Computed values

stannite copper zinc germanium selenide, Re_Cu, substituted fraction x = 1/8 by PBEsol+SOC (remark: doubtful) => total magnetic moment per cell 0.272 μB, maximum local spin moment 0.108 μB, maximum absolute site-resolved orbital moment m_orb 0.000 μB
orthorhombic BaPdCl4 (Pbcn, #60), Sb_Pd, substituted fraction x = 1/4 by DFT (PBEsol) => total magnetic moment per cell 1 μB, maximum local spin moment 0.575 μB